Simulation summary

W₂IrPt (No. 25) was studied in WC (remark: doubtful: it includes the strain energy of another functional's geometry), where its formation energy equals -0.3 eV per atom.
Sr₂CdAlBi₄ (No. 119) was studied in DFT (PBE), where its formation energy equals -0.4 eV per atom.
B₃AlN₂Sb₂ (No. 156) was studied in DFT (PBEsol), where its formation energy equals 0.3 eV per atom.
Ag₂CuSn (No. 187) was studied in DFT-LDA, where its formation energy equals 0.2 eV per atom.